First-principles data

Q: What does B2GP-PLYP-D3(BJ)//ωB97X-D3(BJ) give for the gas-phase ion-pair formation e⁻ + Zr(NCO)(OMe)3 → Zr(NCO)(OMe)2⁺ + OCH3⁻ + e⁻ (remark: not checked against measurements)?
A: The reaction threshold energy from thermochemistry at 0 K is 9.82 eV.

Task: estimate the TASK on r2SCAN geometries result for zinc-blende SiC (3C, F-43m) containing 7.6×10²⁰ Bi atoms/cm³ in place of 1.56% of the Si atoms (periodically repeated neutral dopants, lattice constants fixed at the undoped r2SCAN values, no SOC) (remark: the same calculation in HSE06 missed its lab check).
Answer: rigid-band electron optical effective mass of the undoped host at equal carrier density 0.322 m₀ and unscreened Drude plasma frequency of the pure host with equivalent rigid-band electron doping 1.80 eV

Task: estimate the rev-vdW-DF2 on r2SCAN+rVV10 geometries result for the reaction Si-CH3 + H2O → Si-OH + CH4 of one molecule with one Si-CH3 bond in methyl-terminated OSG (SiCOH) with Me/Si = 1.0 (Si₂₂C₂₂O₃₃H₆₆ cell) (one typical bond, r = 1.84 Å, θ(Si–C–X) = 111°/111°/111°, nearest neighbors of attacked Si: 3 O and 1 C, of leaving C: 3 H and 1 Si) (remark: the same calculation in r2SCAN+rVV10 missed its lab check on reaction energies; the glass is a bond-switching model).
Answer: energy of reaction (referenced to the free gas and pristine glass, with the byproduct desorbed to the gas phase, negative when favorable) -1.12 eV

Q: What does r2SCAN + Boltzmann transport with a constant mean free path give for AlPt₂ in Pmma (r2SCAN-optimized geometry with lattice parameters b < c < a) (remark: this method missed its lab check; the mean Hall coefficient's sign depends on the scattering that is assumed; the bands' parts of the mean Hall coefficient nearly cancel, so unequal scattering could change even its sign)?
A: The ordinary low-field Hall coefficient R_H for B ∥ a at 295 K (negative for electrons) is 0.722 ×10⁻¹⁰ m³/C, the ordinary low-field Hall coefficient R_H for B ∥ b at 295 K (negative for electrons) is 1.78 ×10⁻¹⁰ m³/C, the low-field ordinary R_H (295 K, H ∥ c) is 15.0 ×10⁻¹⁰ m³/C and the ordinary R_H at 295 K (low-field limit, directional average, negative if electron-like) is 5.83 ×10⁻¹⁰ m³/C.

Q: What does a mean-field microkinetic model on optB88-vdW//rev-vdW-DF2 (worse than guessing on published processes) give for the (EtCp)Rh(COD)/O₃ thermal ALD process for Rh on Rh(111) (doses: 10 Pa for 2 s then 100 Pa for 10 s, with 5 s purges, cod: 1,5-cyclooctadiene) (remark: this model missed its lab check; the model has no sink for the precursor's carbon, so any that stays limits growth)?
A: The ALD window start temperature (temperature scan 50 to 400 °C) is 225 °C.

Q: What does DFT (PBEsol) give for a (111) superlattice of perovskite SrTiO3 and CaTiO3 (1 and 1 cation planes in turn, stress-free, space group Pmn21, pseudocubic axes a ≤ b ≤ c) (remark: not checked against measurements)?
A: The a-axis length is 3.842 angstrom, the b-axis length is 3.856 angstrom, the c-axis lattice constant is 3.856 angstrom, the formula unit volume V_fu is 57.12 Å³, the average M–X–M angle between connected octahedra is 160.5 deg and the maximum deviation of the cell angles from 90° is 0.2 deg.

Q: What does ωB97M-V//ωB97X-D3(BJ) give for NO⁻ formation via the gas-phase ion-pair process Fe(NO) + e → NO⁻ + Fe⁺ + e (remark: not checked against measurements; a ground state's spin is unsure; spin-contaminated)?
A: The reaction threshold energy from thermochemistry at 0 K is 8.76 eV.

Task: estimate the r2SCAN meta-GGA result for arsenic-site hydrogen (H_As) in cubic AsIn in F-43m (q = +2, H displaced from the lattice site on relaxation, similar to a vacancy–interstitial complex).
Answer: off-center displacement of H 1.03 angstrom

Q: What does PBEsol on r2SCAN geometries give for an extra Mo atom in porous organosilicate glass (SiCOH) with two methyl groups to three Si (E_F = E_g/2 above the VBM) (remark: not checked against measurements; the glass is a bond-switching model; a higher charge may be more stable)?
A: The thermodynamically stable charge state is 1 e.

Q: What does r2SCAN meta-GGA give for a Ga atom (bonded to 4 O; 3.95 Å from the defect) at an O vacancy (charge +2; the missing O was bonded to 1 Ga and 3 Zn; nearest metals Zn at 2.1 Å, Ga at 2.3 Å, Zn at 2.5 Å, Zn at 2.6 Å and Zn at 3.1 Å) in amorphous In-Ga-Zn oxide (In:Ga:Zn = 1:3:6) (remark: not checked against measurements; a learned potential made the glass; includes a lasting rearrangement of the glass; without the cell's charged background, about 0.2 eV higher per unit of positive charge; with the core hole its sign may differ)?
A: The initial-state contribution to the Ga 1s binding energy shift from the average over Ga atoms in the defect-free film is -0.15 eV and the change in the atom's initial-state Ga 1s binding energy on introducing the defect is -0.04 eV.

Q: What does LAK on r2SCAN geometries give for a Ga atom (bonded to 4 O; 3.83 Å from the defect) at interstitial H (charge +1; as a hydroxyl; nearest metals Ga at 2.5 Å, Ga at 2.5 Å, Ga at 2.7 Å, Ga at 2.7 Å and Ga at 2.8 Å) in amorphous oxide with a metal composition of In:Ga:Zn = 1:4:1 (remark: such values missed their lab check; a learned potential made the glass)?
A: The NQCC C_Q for Ga-71 is 8.6 MHz.

Task: estimate the harmonic transition-state theory on RPBE//rev-vdW-DF2 result for the dissociation of adsorbed SiH₂Cl into adsorbed SiHCl and H on Mo(321).
Answer: decadic logarithm of the forward rate coefficient in s⁻¹ at 200 °C 12.8, decadic logarithm of the forward rate coefficient in s⁻¹ at 300 °C 12.9, decadic logarithm of the forward rate coefficient in s⁻¹ at 400 °C 13.0 and common logarithm of the rate constant of the back reaction in s⁻¹ per site, at 300 °C and unit coverages 8.6